HSE06@PBE gives In2SnF6 (space group Fm-3m) a calculated Eg^dir of 4.104 eV.